Simulation summary

compound & system & functional & remark & initial-state O 1s binding-energy shift (relative to its element's mean in the defect-free film) [eV] & initial-state O 1s binding-energy shift (relative to the same atom without the defect) [eV] \\
\hline
low-density a-InGaZnO4 model with ρ = 5.53 g·cm⁻³ & O atom (bonded to 2 In, 1 Ga and 1 Zn; to 2 In and 1 Ga without the defect; 3.41 Å from the defect) at interstitial H (charge -1; as a hydroxyl; nearest metals Ga at 2.4 Å, In at 2.8 Å, In at 2.8 Å, Ga at 2.9 Å and Zn at 2.9 Å) & r²SCAN & not checked against measurements; a learned potential made the glass; it may ionize in a larger cell; metals trap two of the electrons, and in HSE06 such forms are almost never as stable as charge +1; includes a lasting rearrangement of the glass; without the cell's charged background, about 0.2 eV higher per unit of positive charge; with the core hole its sign may differ & -0.06 & 0.20 \\